DFT results

Sr₃InO (Pmma), neutral In vacancy (V_In), 30 atoms/cell by PBEsol => density of states within about 0.4 eV of the Fermi level 0.594 states/eV per atom
LaPdAuAg (R3m), (11-20) surface, 9.2 Å film by r2SCAN => density of states within about 0.2 eV of the Fermi level 0.484 states/eV per atom
Al₅P₃As₂ (C2), (100) facet, 8.8 Å thick layer by HLE17 => electron affinity 5.31 eV
Nb₈Ir (I4/mmm), (100) facet, 19.4 Å thick layer by r2SCAN+SOC => surface energy 2.88 J/m2